{"formula": "tetragonal SrFeIrP2", "sg": "I-4m2, No. 119", "xc": "HSE06", "bulk modulus [GPa]": 104}
{"formula": "monoclinic barium pyrovanadate", "sg": "C2/m, No. 12", "xc": "PBEsol", "volume [Å³/atom]": 18.1}
{"formula": "Heusler ZrPd2Al", "sg": "Fm-3m", "xc": "r2SCAN", "remark": "without LO-TO splitting", "top optical phonon [cm-1]": 242}
{"formula": "cubic Hf3Si", "sg": "Pm-3m, No. 221", "xc": "HSE06", "mean Fermi velocity [10⁵ m/s]": 4.641}
{"formula": "tetragonal VNbO5", "sg": "P4/nmm, No. 129", "xc": "vdW-DF2", "remark": "doubtful", "mean electron mass [m_e]": 1.60}
{"formula": "trigonal Zn2Ga2S5", "sg": "P-3m1, No. 164", "xc": "r2SCAN+D3(BJ)", "calculated band gap [eV]": 1.52}
{"formula": "rhombohedral MgCd2Zn2O5", "sg": "R3m, No. 160", "xc": "r2SCAN+rVV10", "energy of formation [eV/atom]": -1.67}
{"formula": "orthorhombic B3N2P", "sg": "Imm2, No. 44", "xc": "SOGGA11", "lowest optical phonon at the zone centre (negative if imaginary) [cm⁻¹]": 346.7}
{"formula": "Mg2Zn2S3Te", "sg": "P3m1", "case": "at 2 GPa", "xc": "PBEsol", "volume [Å³/atom]": 22.3}
{"formula": "cubic ordered PdAl0.5In1.5", "sg": "Pn-3m, No. 224", "xc": "PET-OMAD-S (machine-learned potential)", "transverse speed of sound in a polycrystal [km/s]": 1.752, "elastic Debye temperature [K]": 215.4}
{"formula": "tetragonal LiCuGa2Se4", "sg": "I-42m, No. 121", "case": "-0.5% uniaxial strain along [100]", "xc": "r2SCAN", "remark": "without LO-TO splitting", "top optical phonon [cm-1]": 381}
{"formula": "tetragonal ZrTiPt2Si2", "sg": "P-4m2, No. 115", "xc": "LMBJ", "mean electron mass [m_e]": 0.55}
{"formula": "rhombohedral CdZnSSe", "sg": "R3m, No. 160", "xc": "PBEsol", "volume [Å³/atom]": 23.6}
{"formula": "orthorhombic Al3NPAs", "sg": "Imm2, No. 44", "case": "-3% biaxial strain in the (001) plane, other dimensions held", "xc": "r2SCAN", "energy relative to the unstrained cell [meV/atom]": 26.64, "mean in-plane stress, positive in tension [GPa]": -8.799}
{"formula": "trigonal Ta2ZrTiN4", "sg": "P3m1, No. 156", "xc": "HSE06", "remark": "doubtful: it includes the strain energy of another functional's geometry", "energy of formation [eV/atom]": -1.46}
{"formula": "triclinic SrCa3Pb2Sn2O12", "sg": "P1, No. 1", "xc": "HSE06", "volume [Å³/atom]": 13.2}
{"formula": "chalcopyrite MgGeSb2", "xc": "HISS", "volume [Å³/atom]": 30.9}
{"formula": "L21 TiRu2Ge", "xc": "PBEsol", "energy of formation [eV/atom]": -0.72}
{"formula": "orthorhombic BaCu3O4", "sg": "Cmmm, No. 65", "case": "+1.5% uniaxial strain along [001]", "xc": "sX-LDA", "remark": "doubtful", "calculated band gap [eV]": 2.99}
{"formula": "monoclinic YAlTe3", "sg": "P21/m, No. 11", "xc": "SCAN", "remark": "doubtful: it includes the strain energy of another functional's geometry", "energy of formation [eV/atom]": -0.98}
{"formula": "tetragonal KNaAl2Si2", "sg": "P4mm, No. 99", "xc": "PBEsol", "elastic constant C44 [GPa]": 16.51, "Poisson's ratio (Hill average)": 0.245, "longitudinal speed of sound in a polycrystal [km/s]": 5.038, "transverse speed of sound in a polycrystal [km/s]": 2.926, "elastic Debye temperature [K]": 340.4}
{"formula": "rhombohedral Li2LuO6Br", "sg": "R-3, No. 148", "case": "at 8 GPa", "xc": "vdW-DF2", "volume [Å³/atom]": 11.0}
{"formula": "γ-titanium aluminide", "xc": "mBEEF", "volume [Å³/atom]": 15.9}
{"formula": "monoclinic InAl2GaAsBi3", "sg": "Pm, No. 6", "case": "at 1 GPa", "xc": "r2SCAN", "volume [Å³/atom]": 30.5}
{"formula": "Mg2Ge4S3Se3", "sg": "Cm", "xc": "r2SCANh+SOC", "calculated band gap [eV]": 1.07}
{"formula": "orthorhombic ordered BaSe0.75Te0.25", "sg": "Pmmm, No. 47", "xc": "PET-MAD-S 1.6 (machine-learned potential)", "energy of formation [eV/atom]": -2.34}
{"formula": "rhombohedral CdB", "sg": "R-3m, No. 166", "xc": "BEEF-vdW", "remark": "doubtful: it relaxed to a cell whose proportions differ from the given one's by over 8%", "density of states within about 0.2 eV of the Fermi level [states/eV per atom]": 0.323, "mean Fermi velocity [10⁵ m/s]": 10.35}
{"formula": "zinc-blende CdSe", "sg": "F-43m", "case": "-3% biaxial strain in the (111) plane", "xc": "PBE0", "calculated smallest direct gap [eV]": 1.826, "observed": "unstrained CdSe (zincblende, F-43m): band gap = 1.7 eV (300 K)"}
{"formula": "Heusler MnCo2Sb", "sg": "Fm-3m, No. 225", "xc": "r2SCAN", "density of states within about 0.2 eV of the Fermi level [states/eV per atom]": 0.195, "mean Fermi velocity [10⁵ m/s]": 8.206, "spin polarisation near the Fermi level [%]": 99.80, "largest spin moment on one atom [μB]": 3.667}
{"formula": "hexagonal WTiGe2", "sg": "P-6m2, No. 187", "xc": "PET-OMAD-S (machine-learned potential)", "elastic constant C44 [GPa]": 156.8, "Poisson's ratio (Hill average)": 0.323, "longitudinal speed of sound in a polycrystal [km/s]": 4.961, "transverse speed of sound in a polycrystal [km/s]": 2.536, "elastic Debye temperature [K]": 338.1}
{"formula": "wurtzite indium(III) phosphide", "case": "-4.5% biaxial strain in the (10-10) plane", "xc": "PBEsol", "energy relative to the unstrained cell [meV/atom]": 42.34, "mean in-plane stress, positive in tension [GPa]": -5.972}
{"formula": "trigonal SnMgTe2", "sg": "P3m1, No. 156", "xc": "EV93", "calculated smallest direct gap [eV]": 0.221}